First-principles data

We ran PET-OMat-S (machine-learned potential) on CrPd₅Au₆ (space group Immm) (remark: not the ground state; without LO-TO splitting) and found that its top optical phonon is 181 cm⁻¹.
When Co4GaSe8 (space group F-43m) is calculated with GGA-PBEsol (remark: without LO-TO splitting), the top optical phonon is 292 cm⁻¹.